When Al3BN4 (space group Cmc21) is calculated with r²SCAN0, the theoretical minimum direct band gap is 6.292 eV.
We ran PW91 on SiGe (space group #51) (+5.4% shear strain between [010] and [100]) (remark: doubtful: the gap is so narrow that the bands may be crossed or inverted) and found that its theoretical minimum direct band gap is 0.448 eV.
When HgCdCs$_{2}$F$_{6}$ (space group #225) is calculated with PBE+SOC, the theoretical minimum direct band gap is 2.026 eV.
We ran B3LYP on GaAl$_{2}$In$_{9}$Te$_{3}$Se$_{9}$ (space group #157) and found that its theoretical minimum direct band gap is 1.550 eV.